Simulation summary

When adsorbed SbI3 on bare Cu(111) (coverage 1.14 per nm², reacted: split into Sb (on Cu) and 3 × I (on Cu), 3 I-Sb bonds opened) is calculated with r2SCAN+rVV10, the d_min(I_ads-Cu_surf) is 2.66 Å and the d_min(Sb_ads-Cu_surf) is 2.50 Å.